First-principles data

hexagonal Ir3 Ni1 Sr2 (P63/mmc)
functional: r2SCAN
remark: the magnetic order is undecided
maximum magnetic moment on an individual atom: 0.60 Bohr magnetons
magnetic polarization J: 0.07 T
magnitude of the spin polarization at the Fermi level: 18 %
min(E_non-FM) − E_FM: -0.9 meV per magnetic atom

cubic double perovskite Sr2MnWO6
functional: r²SCAN+U
crystal density: 6.48 g/cm^3
energy above the lowest-energy combination of other phases: 28 meV atom⁻¹
expt.: density 6.59 g/cm³ (cubic, (NH4)3FeF6 type, calculated from lattice constant)

Ba4Co2Ti2O11 (I4/mmm)
functional: r2SCAN
E_form: -2.71 eV per atom

tetragonal Br1 F5 Fe2 (P4/mmm)
functional: r2SCAN
maximum magnetic moment on an individual atom: 3.90 Bohr magnetons
magnetic polarization J: 0.00 T
min(E_non-FM) − E_FM: -237 meV per magnetic atom

monoclinic F6 K1 Rb2 V1 (P21/c)
functional: r²SCAN+U
E_form: -3.17 eV per atom

Sr3P2S8 (P-3m1)
functional: G0W0 with spin-orbit coupling
calculated bandgap energy: 3.36 eV

cubic In1 Li1 Pt1 Zr1 (F-43m)
functional: optB86b-vdW
magnetic moment per atom: 0.00 μB/atom

tetragonal Cl4 Eu1 La3 O4 (P4mm)
functional: r²SCAN+D3
volume per atom: 18.9 Å^3/atom

tetragonal Ni1 O6 Re1 Ta1 (P42nm)
functional: r2SCAN
crystal density: 8.80 g/cm^3
cohesion energy: 6.23 eV per atom
total density of states (TDOS) at E_F: 0.067 per eV per atom

monoclinic Lu4 O9 Pr2 (C2/m)
functional: PBE
remark: 4f levels left out
calculated direct gap E_g^dir: 3.46 eV

YHgBr3 (P-3)
functional: r²SCAN+rVV10
E_form: -1.65 eV per atom

cubic Pb1 Te1 (Pm-3m)
functional: r²SCAN+rVV10
crystal density: 8.95 g/cm^3
energy above the lowest-energy combination of other phases: 253 meV atom⁻¹
cohesion energy: 3.04 eV per atom
total density of states (TDOS) at E_F: 0.58 per eV per atom
expt.: Pb1 Te1 (Fm-3m): density 8.16 g/cm³ (300 K), cohesive energy 465 kJ/mol (heats of formation)

monoclinic Fe2 O3 (C2)
functional: r²SCAN+U, by a search for non-collinear orders
net magnetisation with non-collinear spins allowed: 2.50 μB per formula unit

tetragonal ordered Zr0.5Ti0.5Al (P4/mmm)
functional: r2SCAN
volume per atom: 17.8 Å^3/atom

trigonal Cl1 Cr1 S1 (P-3)
functional: r²SCAN+rVV10
remark: the magnetic order is undecided
maximum magnetic moment on an individual atom: 2.75 Bohr magnetons
magnetic polarization J: 0.61 T
min(E_non-FM) − E_FM: 0.0 meV per magnetic atom

Li2OsO4 (P-421m)
functional: r2SCAN
E_form: -1.61 eV per atom

trigonal Lu1 O8 Se2 Tl1 (P-3m1)
functional: r2SCAN
volume per atom: 18.0 Å^3/atom

rhombohedral Mg2 O6 Re1 V1 (R3)
functional: r2SCAN
maximum magnetic moment on an individual atom: 1.14 Bohr magnetons
magnetic polarization J: 0.00 T
min(E_non-FM) − E_FM: -16.1 meV per magnetic atom

orthorhombic Nd(OH)3·2H2O (Pnma)
functional: r²SCAN+rVV10
volume per atom: 8.9 Å^3/atom

orthorhombic B2 Fe1 Ti2 (Cmmm)
functional: r2SCAN
magnetic moment per atom: 0.00 μB/atom

rhombohedral Cu4 La1 Mn3 O12 (R-3)
functional: PBE
magnetic moment per atom: 0.29 μB/atom

Li2BaEuF6 (Fm-3m)
functional: r2SCAN
volume per atom: 11.9 Å^3/atom

cubic Li3 Nb1 S4 (P-43m)
functional: r2SCAN
volume per atom: 27.9 Å^3/atom

NaLu2HF6 (I-4)
functional: HSE06
calculated direct gap E_g^dir: 5.50 eV
crystal density: 6.64 g/cm^3
energy above the lowest-energy combination of other phases: 72 meV atom⁻¹

Zr5Nb3Cd2Al4 (Pmm2)
functional: r2SCAN
E_form: -0.31 eV per atom

orthorhombic F12 K3 Mn3 Na2 (Pmm2)
functional: r²SCAN+U
E_form: -2.98 eV per atom

tetragonal Cs1 P1 Pd1 S4 (I4/mcm)
functional: r²SCAN+rVV10
calculated bandgap energy: 1.70 eV

tetragonal Co2 Gd1 Si2 (I4/mmm)
functional: PBE
modulus of rigidity: 93 GPa
Young's modulus of elasticity: 228 GPa

orthorhombic Mg(ClO4)2·6H2O (Pmn21)
functional: r²SCAN+D3
crystal density: 2.06 g/cm^3
energy above the lowest-energy combination of other phases: 25 meV atom⁻¹
expt.: density 1.97 g/cm³

SrMn2As2 (P-3m1)
functional: r2SCAN
crystal density: 4.97 g/cm^3
energy above the lowest-energy combination of other phases: -136 meV atom⁻¹
cohesion energy: 3.73 eV per atom

K2NiF4-type K2FeF4
functional: HSE06
calculated bandgap energy: 3.56 eV

Zr2AlN MAX phase
functional: r²SCAN+rVV10
volume per atom: 16.3 Å^3/atom